Calculated properties

| Formula | Symmetry | Case | Method | Volume change (at 1% tensile strain) [%] | Volume change (at 2.5% tensile strain) [%] | Volume change (at 5% tensile strain) [%] |
|---|---|---|---|---|---|---|
| Ir | Fm-3m, cubic | [221] tensile deformation with full transverse and shear relaxation | DFT-r2SCAN | 0.6 | 1.4 | 2.9 |